Simulation summary

With PBEsol on rescaled r2SCAN geometries, we obtain for a S interstitial in WC (tungsten carbide) (P-6m2) (another low-energy configuration, substitutional S on the C sublattice with the ejected C left off-lattice, S with 6 W and 9 C neighbors and 0.05 Å from the closest C site of the perfect crystal) (remark: not checked against measurements) an energy relative to the most stable r2SCAN site (S with 6 W and 9 C neighbors, host C displaced off the lattice sites) excluding zero-point energy of 0.19 eV.